Calculated properties

| Formula | Space group | System | Theory | Remark | Result |
|---|---|---|---|---|---|
| wurtzite AlP | P63mc | - | PET-OMat-S (machine-learned potential) | - | V/N 20.9 Å³ per atom |
| rhombohedral ordered GeS₀.₂₅Se₀.₂₅Te₀.₅ | R3m, No. 160 | external pressure of 4.5 GPa | PET-MAD-S 1.6 (machine-learned potential) | - | V/N 22.5 Å³ per atom |
| monoclinic InSbTe₄ | C2/m, No. 12 | - | PET-OMAD-S (machine-learned potential) | - | V/N 29.9 Å³ per atom |
| LaSeF | P-6m2 | - | GGA-PBEsol | doubtful | static dielectric constant κ 17.7 |
| tetragonal KAuSi₂ | P4/mmm, No. 123 | - | r²SCAN | - | V/N 41.7 Å³ per atom |
| tetragonal BaMgAl₃ | I-4m2, No. 119 | - | HISS | - | computed band gap Eg 0.00 eV |
| Sc6Sn2N | Fm-3m | - | PET-OMAD-S (machine-learned potential) | - | speed of sound (longitudinal, polycrystalline) 5.353 km/s; polycrystalline transverse sound velocity 3.027 km/s; θD from the mean sound velocity 373.3 K |
| rhombohedral K₂B₂ZrO₆ | R-3m, No. 166 | - | r²SCAN | - | E_f -2.88 eV/atom |
| monoclinic Pd₂AgAu | P2/m, No. 10 | - | SevenNet-0 (machine-learned potential) | without LO-TO splitting | highest phonon wavenumber at q = 0 (without LO–TO splitting) 177 cm^-1 |
| tetragonal Bi₃O₄Br | P4/mmm, No. 123 | - | PBEsol+D3 | - | θD from the mean sound velocity 254.1 K |
| trigonal Cd₃Mg₃S₅Te | P3m1, No. 156 | - | r²SCAN+D4 | doubtful: it includes the strain energy of another functional's geometry | E_f -1.18 eV/atom |
| orthorhombic GaAlBP₃ | Imm2, No. 44 | - | HSE | - | E_f -0.35 eV/atom |